Formula	Space group	Case	Functional	Result
CdAl4Sb4S	R3m	(11-20) surface plane	band alignment in G0W0 (on r²SCAN's bands)	IP (G0W0) 5.75 eV; one-shot GW electron affinity at the most stable facet 4.19 eV
Bi3O2Se3	I4/mmm	(001) surface plane	band alignment in G0W0 (on r²SCAN's bands)	IP (G0W0) 5.75 eV; EA (G0W0) 4.72 eV
Y3AlO6	Cmc2_1	(010) surface plane	band alignment in G0W0 (on r²SCAN's bands)	IP (G0W0) 8.54 eV; EA (G0W0) 1.77 eV
Ba3Hf2O7	I4/mmm	(001) surface plane	G₀W₀@r²SCAN, with the vacuum from r²SCAN	IP (G0W0) 5.13 eV; EA (G0W0) -0.57 eV